First-principles data

Mg₂CrH₆ (Fm-3m, No. 225) / DFT-r2SCAN / absorption of a small sphere in water (400 to 700 nm): 1.9 μm²/μm³ / absorption of a small sphere in water (700 to 1350 nm): 32 μm²/μm³
Sr₂Ni₄GeSb₃ (P-4m2, No. 115) / DFT-r2SCAN / computed band gap: 0.00 eV
SrCa2Al9 (R-3m) / DFT-r2SCAN / reflectance (450 nm): 65 % / reflectance (550 nm): 65 % / reflectance (633 nm): 68 % / reflectance (650 nm): 68 %
ordered Cs₀.₅Li₀.₅AcS₂ (Cmcm, No. 63) / r2SCAN+rVV10 / quadrupole coupling size (Li): 0.053 MHz / highest NQR line (Li): 0.028 MHz / field gradient Vzz (Ac): 7.20 ×10²¹ V/m² / field gradient's asymmetry (Ac): 0.30
Sr₂MgAu₄Si₃ (P-4m2, No. 115) / DFT-r2SCAN / width of hyperbolic range: 0.00 eV / mean interband ε2 from 800 to 2500 nm: 21
Co3RuIr4 (P4/mmm), 99Ru Mössbauer spectrum / DFT-r2SCAN / isomer shift against Ru metal (Ru): -0.08 mm/s / quadrupole coupling (Ru): -0.12 mm/s / field gradient Vzz (Ru): -1.52 ×10²¹ V/m² / field gradient's asymmetry (Ru): 0.00
MgNi₅Ga₂ (I4/mmm, No. 139) / DFT-r2SCAN / electrons per atom (filled shells, Ni 3d): 9.0 / band centre from the Fermi level (filled shells, Ni 3d): -1.89 eV / electrons per atom (filled shells, Ga 4s): 1.2 / band centre from the Fermi level (filled shells, Ga 4s): -7.66 eV / electrons per atom (filled shells, Ga 4p): 2.6 / band centre from the Fermi level (filled shells, Ga 4p): -4.45 eV
TiCoPt₂ (P4/mmm, No. 123) / DFT-r2SCAN / interband ε2 (0.5 eV): 14 / interband ε2 (0.75 eV): 22 / interband ε2 (1 eV): 34 / interband ε2 (1.25 eV): 47 / interband ε2 (1.5 eV): 48 / interband ε2 (2 eV): 41
CaY₂Se₄ (Imma, No. 74) / r2SCAN+rVV10 / bulk modulus: 48 GPa
RuSn (Pm-3m) / DFT-r2SCAN / states at Fermi level with spin-orbit coupling: 0.17 per eV per atom
CaZnGa (P6₃/mmc, No. 194) / DFT-r2SCAN / reflectance (450 nm): 48 % / reflectance (550 nm): 63 % / reflectance (633 nm): 71 % / reflectance (650 nm): 71 %
YAt₂Br (C2/m, No. 12) / r2SCAN+rVV10 shifted to the HSE06 gap / refractive index at 589 nm (at 46° from c): 2.16 / refractive index at 589 nm (along b): 2.19 / refractive index at 589 nm (at 27° from a): 2.28